Simulation summary

r²SCAN predicts that orthorhombic BaTiMnP2O (Pmmm) has a mass density of 4.736 g cm⁻³, a ⟨d_NN⟩ of 2.411 Å, a lattice parameter along the a axis of 3.938 Å, a c-axis lattice parameter of 6.908 Å and a mean P-site bond distance (CN = 4) of 2.580 Å.

r²SCAN predicts that monoclinic Mg2Sn2P3As (C2) (+1.5% biaxial strain in the (001) plane) has a calculated lowest direct bandgap of 1.437 eV.

PBEsol predicts that tetragonal Rb2CdZrO4 (I-4) has a formation energy per atom of -2.1 eV/atom.

TM gives tetragonal BaBe2PAs (I4mm) a mean atomic volume of 18 Å3/atom.